[rev-vdW-DF2] AlF2 on Al-terminated RuAl(100): minimum Al-Al bond length between adsorbate and surface = 2.94 Å, smallest bond length between F of the adsorbate and Al of the surface = 1.86 Å, Al–F bond length in the adsorbate = 1.90 Å
[rev-vdW-DF2] AlCl2I* on Al/Sc-terminated Al3Sc(111) (remark: some starts fell apart, so it may be short-lived): minimum Al-Al bond length between adsorbate and surface = 2.60 Å, smallest bond length between Al of the adsorbate and Sc of the surface = 3.10 Å, smallest bond length between Cl of the adsorbate and Sc of the surface = 2.65 Å, smallest bond length between I of the adsorbate and Sc of the surface = 3.07 Å, smallest bond length between I of the adsorbate and Al of the surface = 3.21 Å, maximum Al-Cl bond length within the adsorbate = 2.24 Å
[rev-vdW-DF2] AlH(CH3)2 on Al-terminated Al3Ta(110): minimum Al-Al bond length between adsorbate and surface = 2.62 Å, smallest bond length between Al of the adsorbate and Ta of the surface = 2.82 Å, smallest bond length between C of the adsorbate and Al of the surface = 2.19 Å, smallest bond length between H of the adsorbate and Al of the surface = 1.73 Å, maximum Al-C bond length within the adsorbate = 2.21 Å, Al–H bond length in the adsorbate = 1.80 Å
[rev-vdW-DF2] Al(N(CH3)2)3 adsorbed on Al-terminated θ-CuAl2(001): minimum Al-Al bond length between adsorbate and surface = 2.64 Å, smallest bond length between N of the adsorbate and Al of the surface = 2.01 Å, maximum Al-N bond length within the adsorbate = 1.98 Å, maximum C-N bond length within the adsorbate = 1.49 Å
[rev-vdW-DF2] AlH2(N(CH3)2) adsorbed on Al-terminated γ-TiAl(110): minimum Al-Al bond length between adsorbate and surface = 2.67 Å, smallest bond length between Al of the adsorbate and Ti of the surface = 2.83 Å, smallest bond length between N of the adsorbate and Al of the surface = 2.00 Å, smallest bond length between H of the adsorbate and Al of the surface = 1.75 Å, Al–N bond length in the adsorbate = 1.99 Å, C–N bond length in the adsorbate = 1.48 Å